| Crystal | Space group | Method | Result |
|---|---|---|---|
| cubic Rb2Hg(CN)4 | - | r2SCAN+rVV10 | number of electrons in occupied 4p states per Rb atom 6.0; VBM-referenced center of mass of the occupied Rb 4p partial DOS -7.85 eV; number of electrons in occupied 5d states per Hg atom 9.8; VBM-referenced center of mass of the occupied Hg 5d partial DOS -4.67 eV; number of electrons in occupied 2p states per C atom 2.6; VBM-referenced center of mass of the occupied C 2p partial DOS -1.88 eV |
| CeB4 | P4/mbm | r²SCAN | number of electrons in occupied 5d states per Ce atom 2.1; occupied Ce 5d band center relative to the Fermi level -3.91 eV; number of electrons in occupied 4f states per Ce atom 1.1; occupied Ce 4f band center relative to the Fermi level -0.88 eV; number of electrons in occupied 2p states per B atom 2.3; occupied B 2p band center relative to the Fermi level -4.87 eV |